DFT results

We ran SevenNet-0 (machine-learned potential) on CoRh4 (space group I4/m) and found that its formation energy is 0.03 eV atom⁻¹.

We ran PET-OMat-S (machine-learned potential) on a neutral vacancy on the Na sublattice (site 1 of 2) in Br6MnNa2Pb (space group R3) (30-atom cell, from the pure elements) and found that its ΔEf is 3.05 eV.

When a (110)-oriented Mo2NbV surface (space group Fm-3m) (8.8 Å film) is calculated with GGA-PBEsol, the computed bandgap is 0.00 eV.

When a neutral vacancy on the Ga sublattice (site 3 of 3) in As4Ga3In3Sb2 (space group Pm) (24-atom cell) is calculated with HSE06 hybrid DFT, the computed highest occupied to lowest unoccupied eigenvalue gap is 0.000 eV.

When a slab model of the (010) surface of LaNi2Zn5 (about 7 Å thick (on the ordered crystal's own axes)) is calculated with GGA-PBEsol, the cell parameter a is 3.839 Å, the b is 9.179 Å, the mean nearest-neighbour distance is 2.465 Å and the thickness d from the bottommost to the topmost atom is 5.993 Å.

When a (0001)-oriented AuPd2Sn4 surface (space group R-3m) (9.2 Å film) is calculated with PBEsol+DMFT, the largest screened d-shell local moment in the paramagnetic phase is 0.018 Bohr magnetons, the largest equal-time local magnetic moment of any d shell is 0.708 Bohr magnetons and the m*/m_band is 1.005.

When a Sb substitutional on S in Ba3SSe2 (space group C2/c) (1 in 6) is calculated with revPBE0 (remark: doubtful: differences from other cells or methods may come from unequal k-meshes, smearings or other settings), the highest spin moment of any atom is 0.474 Bohr magnetons.

We ran HSE06 hybrid DFT on a Fe substitutional on Ni (12-fold site) in GeNi4Si (space group P4mm) (1 in 16) and found that its ΔE_sub is 2.40 eV.

When a neutral Ti-on-Mo antisite in C4MoNTi4 (space group R-3m) (40-atom cell) is calculated with r2SCAN meta-GGA, the average outward displacement of the defect's nearest neighbors is -0.013 Å and the largest host-atom relaxation distance is 0.015 Å.

We ran GGA-PBEsol on a Pb substitutional on In (next to 4 As) in Al5As5In2P2 (space group Cm) (1 in 6) and found that its computed width of the largest electronic gap close to EF is 0.689 eV and its computed highest occupied to lowest unoccupied eigenvalue gap is 0.000 eV.

When YPt3P (space group I4mm) is calculated with GGA-PBEsol, the formation energy is -1.04 eV atom⁻¹.

When a (11-20)-oriented CdCl6KSb surface (space group P312) (6.8 Å film) is calculated with r2SCAN meta-GGA, the CBM depth below vacuum is 3.41 eV.

We ran GGA-PBEsol on a neutral vacancy on the Ge sublattice (site 3 of 6) in Ge3Si (space group P-1) (32-atom cell, Si-rich) (remark: doubtful: it relaxed to a cell whose proportions differ from the given one's by over 8%) and found that its ΔEf is 2.26 eV.

When a (11-20)-oriented Al3Cu3Ir2 surface (space group P3m1) (4.2 Å film) is calculated with HSE06 hybrid DFT, the density of states N(E) averaged over approximately EF ± 0.2 eV is 0.339 states/eV per atom.

When a (100)-oriented Ruddlesden-Popper Ba2O4Zr surface (6.3 Å film) is calculated with r2SCAN meta-GGA, the CBM depth below vacuum is 0.96 eV.

We ran vdW-DF-cx on a (101)-oriented HgTi surface (space group P4/mmm) (14.4 Å film) and found that its density of states N(E) averaged over approximately EF ± 0.2 eV is 1.225 states/eV per atom, its spin polarisation near the Fermi level is -0.33 % and its highest spin moment of any atom is 1.302 Bohr magnetons.

When a (101)-oriented CaRhSb2 surface (space group P4/nmm) (7.9 Å film) is calculated with r²SCAN+rVV10, the WF is 4.36 eV.

We ran DFT-LDA on CoIr2Ti4 (space group R-3m) and found that its total magnetic moment per atom is 0.04 μB/atom.

When a neutral vacancy on the Cu sublattice (site 1 of 3) in Cu9In2Mg (space group C2/m) (36-atom cell) is calculated with r2SCAN meta-GGA, the density of states N(E) averaged over approximately EF ± 0.4 eV is 0.362 states/eV per atom.

We ran r2SCAN meta-GGA on a Ni substitutional on Sn in Cu3Sn (space group P63/mmc) (1 in 6) and found that its cell parameter a is 5.402 Å, its cell parameter along the c axis is 4.291 Å, its average bond length at the dopant site (12 nearest neighbors) is 2.589 Å and its per-atom volume change ΔV/V0 is -3.446 %.

When Mg2ZrTiO6 (space group R3) is calculated with GGA-PBEsol, the computed bandgap is 3.53 eV.

When a (010)-oriented As4Sc5Se surface (space group Immm) (10.8 Å film) is calculated with rev-vdW-DF2, the density of states N(E) averaged over approximately EF ± 0.2 eV is 0.250 states/eV per atom.

We ran DFT-LDA on a Ge substitutional on Mg in LiNbO3-type magnesium metatitanate (1 in 8) (remark: doubtful: it includes the strain energy of another functional's geometry) and found that its ΔE_sub is 4.64 eV.

We ran r2SCAN meta-GGA on Cd4ZnSTe4 (space group C2) and found that its mean atomic volume is 31.7 A^3/atom.

We ran BEEF-vdW on CHf2N5Nb4 (space group P3m1) and found that its density of states N(E) averaged over approximately EF ± 0.4 eV is 0.322 states/eV per atom.

When Ti3NbCo4Si4 (space group Pm) is calculated with r2SCAN meta-GGA, the formation energy is -0.28 eV atom⁻¹.

When the (100) surface of Ti3Zr2C2N3 (space group C2/m) (17.9 Å film) is calculated with GGA-PBEsol, the density of states N(E) averaged over approximately EF ± 0.2 eV is 0.365 states/eV per atom.

We ran PBEsol0 on Be2Si2NAs3 (space group C2) and found that its median optical excitation energy is 6.064 eV.

When Nb substituting for W (next to 1 Ge and 9 Si) in W3MoGeSi7 (space group Imm2) (1 in 9) is calculated with r²SCAN+SOC (remark: doubtful: it includes the strain energy of another functional's geometry), the ΔE_sub is -0.53 eV.

We ran N12 on a Fe substitutional on Cu in Cu4LaSc (space group Cmmm) (1 in 16) and found that its density of states N(E) averaged over approximately EF ± 0.4 eV is 0.849 states/eV per atom, its spin polarisation near the Fermi level is -11.80 %, its net spin magnetization integrated over the cell is 1.367 Bohr magnetons and its highest spin moment of any atom is 1.820 Bohr magnetons.

We ran r2SCAN meta-GGA on a Cd substitutional on Ti in α-AuTi (1 in 16) and found that its cell parameter a is 3.346 Å, its cell parameter along the c axis is 6.068 Å, its average bond length at the dopant site (14 nearest neighbors) is 3.027 Å and its per-atom volume change ΔV/V0 is 0.908 %.

When Rb5K3Th2Se8 (space group P1) is calculated with HSE06 hybrid DFT, the density is 3.816 g/cm3, the mean nearest-neighbour distance is 3.081 Å, the cell parameter a is 8.369 Å, the b is 9.126 Å, the cell parameter along the c axis is 10.18 Å and the mean separation ⟨d⟩ between potassium and its 4 closest neighbors is 3.267 Å.